Computed values

## amorphous SiO2 surface with an OH density of 4.1 nm⁻², tetrakis(dimethylamido)hafnium adsorbed on a full inhibitor layer of butanoic acid (bound by nPrCOOH + OH* → C4H7O2* + H2O; 3.4 per nm²), 1.45 nm² cell, gas at 10 Pa
transition-state theory on HSE06-D3(BJ)//r2SCAN+rVV10 results
remark: not checked against measurements; one patch of a glass that a learned potential made; the slab has a lower form; with estimated vibrations
base-10 logarithm of the equilibrium fractional coverage of the intact adsorbate at 250 °C, without reactions: -8.0

## ruthenium metal in Fm-3m, no. 225, substitutional Y on the Ru site at the (111) intrinsic stacking fault, relative to its site in the bulk
PBEsol on rescaled r2SCAN geometries (VASP) results
remark: not checked against measurements
site energy at 1.1 Å from the fault center (hexagonal stacking): 0.800 eV
E_seg (cubic stacking, 3.2 Å from the fault midplane): 0.159 eV
E_seg (cubic stacking, 5.4 Å from the fault midplane): -0.119 eV